Computed values

crystal; space group; case; method; remark; result
amorphous multicomponent oxide with In, Ga and Zn cations in a mole ratio of 2:1:2; -; Zn atom (bonded to 4 O at 1.86 to 2.02 Å), quenched sample no. 6, free of defects; r²SCAN with semicore states; "such values missed their lab check; a learned potential made the glass"; ⁶⁷Zn NQCC (C_Q) -22.9 MHz
α-cristobalite SiO2(101) with 4.9 single silanols per nm²; -; reaction O-H* + POCl3 → O-POCl2* + HCl (first ligand exchange), 1.63 nm² cell; rev-vdW-DF2//r²SCAN+rVV10; not checked against measurements; "ΔE_ads of the pre-reaction complex (negative when bound) -0.60 eV; ΔE_rxn (separated reactants → separated products) -0.74 eV; E(adsorbed products before desorption) − E(separated reactants) -1.07 eV; ΔE_des (gaseous product) 0.33 eV"
hydroxylated m-HfO2(-111) slab with 2.3 singly coordinated and 2.3 bridge-bonded OH groups per nm² of surface; -; "C atom (bonded to 3 H and Si; one of 3 alike) of intact adsorbed SiMe3F, adsorbate coverage of 0.76 per nm²"; r²SCAN+rVV10; at best metastable, as a reacted form is lower; "bonded C–H distance 1.09 Å; bonded C–Si distance 1.85 Å; height relative to the topmost heavy atom of the surface before adsorption 3.3 Å"
pristine (-111) facet of monoclinic-phase ZrO2; -; ordered monolayer of the phosphonic acid C11H26NO3P (R-PO(OH)2 → RPO3H* + H*, R = 11-aminoundecyl, H* on a surface anion), molecular coverage 4.51 nm⁻², 2 per periodic cell; BEEF-vdW on rev-vdW-DF2 geometries; "not checked against measurements; a proton has passed between the heads, so the equation gives their average form"; energy change per molecule on reaction of the gas with the uncoated surface (negative if energy is released) -2.55 eV
bare Ir(111); -; "band of the C-H stretch of CH3 bonded to N (the 2nd highest in wavenumber of 3 such; one mode per cell) at the reacting site before the step NMe2* + H* → HNMe2 (earlier: HNMe2 dissociates at a bond to H), 1.0 nm² cell"; rev-vdW-DF2; not checked against measurements; IR intensity per cell with the field normal to the surface 1.0 km/mol
Mo((CH3)3CN)2Cl2* -> Mo((CH3)3CN)2Cl* + Cl* on Mo(110) with 24.0×10¹⁴ B cm⁻² preadsorbed; -; supercell area of 1.75 nm²; harmonic transition-state theory on r²SCAN+rVV10//rev-vdW-DF2; "the same calculation in rev-vdW-DF2 missed its lab check on clean surfaces' barriers; the barrier may be far too high, as the path may not begin at the reactant's lowest pose; the search may have missed a lower arrangement of the layer; no saddle was found on the path; may be too fast, as any rise to the separated fragments isn't counted"; log10 of the reaction probability per gas-surface collision at 300 °C 0.0
the reaction Ti(cyclo[CCHCHCHCH])(Cp)* → Ti(Cp)* + cyclo[CCHCHCHCH]* on N/Ti-terminated TiN(100); -; -; harmonic transition-state theory on rev-vdW-DF2; this method missed its lab check on barriers; "log10 of the forward rate constant in s⁻¹ at 200 °C -3.5; log10 of the forward rate constant in s⁻¹ at 300 °C -0.5; log10 of the forward rate constant in s⁻¹ at 400 °C 1.6; log10(k_rev/s⁻¹) at 300 °C, per site at unit coverages 12.6"
Si(111), with one Cl on each top Si atom; -; "etch step (*Si)2SiCl2 + H(g) → (*Si)SiHCl2 + *Si• (H• breaking the Si-Si back bond; once the site has reacted with 1 Cl2), 1.15 nm² cell"; HSE06-D3(BJ)//r²SCAN+rVV10 with a CCSD(T) cluster correction; "not checked against measurements; an adsorbed atom starts beneath the surface; includes the strain of a crowded layer"; ΔE_ads before reaction (negative if bound) -0.02 eV
HfZrO4; Pc; Ta on Hf's site, polar orthorhombic phase, Hf and Zr in alternate (001) planes, charge -1, spin 1, about C1 symmetry, nucleus: O with 1 Hf at 2.09 Å, 1 Zr at 2.10 Å and 1 Ta at 2.11 Å, 2.11 Å from the atom with the most spin; HSE; -; "¹⁷O Fermi contact term 4.03 MHz; anisotropic ¹⁷O hyperfine coupling constant b (A∥ = a + 2b) 1.05 MHz; e²qQ/h for ¹⁷O 1.98 MHz; η 0.45; atomic spin population (Voronoi partitioning) 0.062 electrons; net s-electron spin within the atom's projector augmented-wave sphere -0.001 electrons"
In(OH)2(H2O)-PH2 cluster (model of InP) at the intermediate of In-P bond scission by H3O⁺ acid hydrolysis in water; -; "no further explicit waters, etchant at 1 mol/L, hydrolysis; at this point: with the bond whole and no new group other than water on the metal"; B3LYP-D4/C-PCM; -; internuclear distance of the scissile In–P bond to the leaving group 2.607 Å
Ta2N; P-31m; vacancy-mediated migration of Y, Ta-substitutional, in a pair with V_Ta, rich limits at Δμ_i = 0 or zero vacancy formation energy, whichever is reached first, without other compounds; RPBE on r²SCAN geometries; "the same calculation in r2SCAN missed its lab check; diffusion in real samples may be far faster"; "Ta-rich activation energy for diffusion via equilibrium vacancies 5.64 eV; N-rich activation energy for diffusion via equilibrium vacancies 4.47 eV"
SiH3SiHSiH3 on NbSi2(10-12) with Si termination and an F precoverage of 16.3 per nm²; -; supercell area of 1.53 nm²; rev-vdW-DF2; "this method missed its lab check on clean surfaces; the surface itself rearranges; the layer rearranges into a lower form than its reference; an adsorbed state may be short-lived; the layer has a lower arrangement that the search missed; may include a further rebuilding of the surface"; coverage-induced change in adsorption energy from the clean surface (positive if weaker) 1.30 eV
amorphous In-Zn-O with In:Zn = 2:1; -; In atom (bonded to 6 O at 2.10 to 2.30 Å) (the higher in coupling of 2 such), quenched sample no. 3, free of defects; r²SCAN with semicore states; "such values missed their lab check, which had only other elements; a learned potential made the glass"; ¹¹⁵In quadrupolar coupling constant C_Q 186 MHz
ZrO2(001) thin-film capacitor (polar Pca21 phase, LaO-terminated LaNiO3(001) electrodes, short-circuited); -; 8 cation monolayers, strained cubic perovskite LaNiO3 fitted to the film, sharp single-domain model, polarization zero in cubic fluorite; PBEsol on r²SCAN+rVV10 geometries; "the same calculation in HSE06 missed its lab check; the electrode is strained by up to 5.7%; an electrode reconstructed"; "E_C − E_F at the interface that the polarisation points away from 2.48 eV; Φ_n (P pointing toward the interface) 2.14 eV; Φ_p (P pointing away from the interface) 1.33 eV; hole barrier height for polarization directed toward the interface 1.67 eV"
amorphous Ga-Zn-O with Ga:Zn = 1:2; -; Ga atom (bonded to 4 O at 1.81 to 1.89 Å) (the higher in coupling of 2 such), quenched sample no. 4, free of defects; r²SCAN with semicore states; "such values missed their lab check; a learned potential made the glass"; C_Q(⁷¹Ga) 16.1 MHz
regular As-As bond near the Al2O3/As-terminated GaAs(001) interface; -; 1.5 Å into the GaAs from interface 2, the lower As-terminated (001) face of GaAs against Al2O3, total charge 0, reaction: As-As + H2O → As-OH + H-As; HISS; "one path at one site in one model; the molecule starts bonded to another atom; may include a change elsewhere in the stack; not checked against measurements"; "E_a (forward) 2.87 eV; ΔE = E_final − E_initial 1.20 eV"